{"formula": "Sc₆Ir₅Al", "sg": "Immm, no. 71", "xc": "r2SCAN", "reflectance trough wavelength [nm]": 430, "dip reflectance [%]": 32}
{"formula": "La5Si3O", "sg": "P63/mcm", "xc": "r2SCAN", "cell volume per atom [A^3/atom]": 25.9}